{"formula": "amorphous InGaZnO4 of low density (4.75 g/cm³)", "case": "O atom (neighbours Ga at 1.86 Å (which has 4 O), In at 2.04 Å (5 O), In at 2.12 Å (4 O); 2.6 Å from the defect) at an O vacancy holding one H (charge 0; as H on metal; the missing O was bonded to 2 In and 1 Ga; nearest metals Ga at 1.7 Å, In at 2.7 Å, Zn at 3.3 Å, Ga at 3.3 Å and In at 3.4 Å)", "xc": "HSE06 on r2SCAN geometries", "remark": "not checked against measurements; a learned potential made the glass", "isotropic ¹⁷O hyperfine coupling [MHz]": -52.6, "principal ¹⁷O hyperfine value (smallest in size) [MHz]": -42.7, "principal ¹⁷O hyperfine value (middle in size) [MHz]": -42.9, "principal ¹⁷O hyperfine value (largest in size) [MHz]": -72.1}
{"formula": "SiO2(101) (α-cristobalite, single SiOH: 4.9 nm⁻²)", "case": "C atom (in a molecule with no bond to the surface; bonded to 4 C) of intact adsorbed tBuCOOH, 0.61 nm⁻² coverage", "xc": "HSE06 ΔSCF on r2SCAN+rVV10 geometries", "remark": "its lab check passed, but had no case like this", "core-level C 1s binding energy (from the vacuum level of the adsorbate-free surface, calibrated to one measured line) [eV]": 291.33}
{"formula": "Si(100)-(2×1), with one Cl on each dimer atom", "case": "etch step (*Si)2(*SiCl)Si• + C2F6(g) → (*Si)2(*SiCl)SiF + CF3(CF2)(g) (the dangling bond taking F from C2F6), 1.18 nm² cell", "xc": "transition-state theory on rev-vdW-DF2//r2SCAN+rVV10", "remark": "r2SCAN+rVV10 missed its lab check on barriers; semilocal DFT tends to lower or remove radicals' barriers", "log10 of the rate of crossing the barrier in s⁻¹ (from the gas at 1 Torr, per free site, 25 °C)": -8.5, "log10 of the rate of crossing the barrier in s⁻¹ (from the gas at 1 Torr, per free site, 250 °C)": -3.8, "log10 of the rate of crossing the barrier in s⁻¹ (from the gas at 1 Torr, per free site, 600 °C)": -1.1, "log10 of the rate constant of crossing the barrier in s⁻¹ (from the adsorbed state, 25 °C)": -0.1, "log10 of the rate constant of crossing the barrier in s⁻¹ (from the adsorbed state, 250 °C)": 5.5}
{"formula": "clean W(110)", "case": "reaction Hf(MeCp)2Me(OMe) → Hf(MeCp)2(OMe)* + Me* (Hf(MeCp)2Me(OMe) = methoxo(methyl)bis(methylcyclopentadienyl)hafnium) at a full inhibitor layer of 3-hexyne (bound by hexyne → C6H9* + ½ H2; 3.4 per nm²), less one molecule per cell,, cell footprint 1.48 nm², gas pressure set to 10 Pa", "xc": "transition-state theory on rev-vdW-DF2//r2SCAN+rVV10", "remark": "not checked against measurements; from a constrained structure, not a true saddle; the product can fall back, so it assumes a further step that takes 1 s; with estimated vibrations", "log10 of the net rate per site in s⁻¹, ignoring competing reactions (150 °C)": -23.4, "log10 of the net rate per site in s⁻¹, ignoring competing reactions (250 °C)": -22.3, "log10 of the net rate per site in s⁻¹, ignoring competing reactions (350 °C)": -21.4}
{"formula": "gas-phase dissociative electron attachment e⁻ + AlMe(NHMe) → Al(NHMe) + CH3⁻", "xc": "ωB97M-V//ωB97X-D3(BJ)", "remark": "not checked against measurements", "thermochemical threshold energy at 0 K [eV]": 1.51}
{"formula": "adsorbed BNB on Ru(10-15)", "xc": "rev-vdW-DF2", "net Bader charge on the adsorbate [e]": -0.53, "work function change on adsorption (one adsorbate per 1.35 nm²) [eV]": 0.07, "highest harmonic wavenumber of the adsorbate [cm-1]": 1158}
{"formula": "surface-hydroxylated m-HfO2(-111) (2.3 OH_t and 2.3 OH_br per nm²)", "case": "C atom (bonded to 2 H, O and C) of intact adsorbed SiMe3(OEt), 0.76 nm⁻² coverage", "xc": "PBEsol ΔSCF on r2SCAN+rVV10 geometries", "remark": "its lab check passed, but had no case like this", "core-level C 1s binding energy (from the vacuum level of the adsorbate-free surface, calibrated to one measured line) [eV]": 291.56}
{"formula": "reaction Ni(Cp)* → Ni* + (Cp)* on Ni-terminated δ-Ni2Si(100) (axes b < a < c)", "xc": "harmonic transition-state theory on r2SCAN+rVV10//rev-vdW-DF2", "remark": "the same calculation in rev-vdW-DF2 missed its lab check on barriers; the saddle has no imaginary mode on a rigid slab", "log10 of the forward rate constant in s⁻¹ (200 °C)": 6.0, "log10 of the forward rate constant in s⁻¹ (300 °C)": 7.3, "log10 of the forward rate constant in s⁻¹ (400 °C)": 8.2, "log10 of the backward rate constant in s⁻¹ (300 °C, per site at unit coverages)": 10.9}
{"formula": "gas-phase dissociation Hf(vinyl)4⁻ → Hf(vinyl)3 + C2H3⁻", "xc": "ωB97M-V//ωB97X-D3(BJ)", "remark": "not checked against measurements", "dissociation energy at 0 K [eV]": 3.31}
{"formula": "clean Cu(111)", "case": "reaction Ru(dmbd)(CO)3 → Ru(dmbd)(CO)2* + CO* (Ru(dmbd)(CO)3 = tricarbonyl(2,3-dimethylbutadiene)ruthenium) at a full inhibitor layer of 3-hexyne (bound by hexyne → C6H9* + ½ H2; 2.7 per nm²), less one molecule per cell,, cell footprint 1.48 nm², gas pressure set to 10 Pa", "xc": "transition-state theory on optB88-vdW//r2SCAN+rVV10", "remark": "not checked against measurements; from a constrained structure, not a true saddle; the inhibitors move aside, over an unknown barrier; the top may be a constrained point on the way into the layer; with estimated vibrations", "Arrhenius activation energy of the reaction from the adsorbed state (250 °C) [eV]": 1.32, "log10 of the rate constant of the reaction from the adsorbed state in s⁻¹ (250 °C)": -0.6, "log10 of the reverse rate constant in s⁻¹ (250 °C)": 8.1, "log10 of the forward rate per site in s⁻¹, ignoring the reverse reaction (250 °C)": -6.2}
{"formula": "gas-phase reaction Zr(OH)(OMe)3 → Zr(OMe)3 + OH", "xc": "a collision-limit estimate on r2SCAN-D4//PBE0-D3(BJ)", "remark": "not checked against measurements", "log10 of an upper bound on the high-pressure rate constant in s⁻¹ (200 °C)": -37.8, "log10 of an upper bound on the high-pressure rate constant in s⁻¹ (300 °C)": -28.1, "log10 of an upper bound on the high-pressure rate constant in s⁻¹ (400 °C)": -21.2}
{"formula": "a 6-atom Sn cluster on hydroxylated α-Al2O3(0001), with 15.3 bridging OH per nm²", "case": "lowest form found, unreacted with the surface", "xc": "rev-vdW-DF2", "remark": "the same calculation in r2SCAN+rVV10 missed its lab check; the program warned about an electronic state", "binding energy per atom against free atoms (positive if bound) [eV]": 2.81}
{"formula": "interstitially incorporated Ga in H-containing amorphous SiBCN (8% H)", "case": "net charge +1, mean of the cells", "xc": "r2SCAN+rVV10 on r2SCAN geometries", "remark": "not checked against measurements; the glass is a bond-switching model; the guest binds to a flaw of the glass in some cells; may be too low, as a lower state was found; a lower path may be missing", "barrier to migrate 10 Å from its lowest site [eV]": 2.30}
{"formula": "OH adsorbed on Mo(110) precovered with 5.3 Cl per nm²", "case": "1.12 nm² cell", "xc": "rev-vdW-DF2", "shortest bond from adsorbate O to surface Mo [Å]": 2.12, "O-H bond length within the adsorbate [Å]": 0.98}
{"formula": "hydroxylated rutile SnO2(110), with 4.7 terminal OH and 4.7 bridging OH per nm²", "case": "inhibitor layer of (dimethylamino)trimethylsilane (bound by SiMe3(NMe2) + H* → SiC3H9* + C2H7N), 1.29 nm² cell", "xc": "optB88-vdW//r2SCAN+rVV10", "remark": "r2SCAN+rVV10 missed its lab check on layers' densities and losses; this layer may not form", "saturation coverage (until sites run out or further molecules gain over 0.5 eV less than the first) [molecules per nm²]": 2.3}
{"formula": "(0001) face of beta-Si3N4 bearing 6.0 NH2 and 6.0 NH species per square nanometre", "case": "Cl atom (bonded to In; one of 3 alike) of intact adsorbed InCl3, 0.67 nm⁻² coverage", "xc": "PBEsol ΔSCF on r2SCAN+rVV10 geometries", "remark": "its lab check passed, but had no case like this", "core-level Cl 2p3/2 binding energy (from the vacuum level of the adsorbate-free surface, calibrated to one measured line) [eV]": 202.93}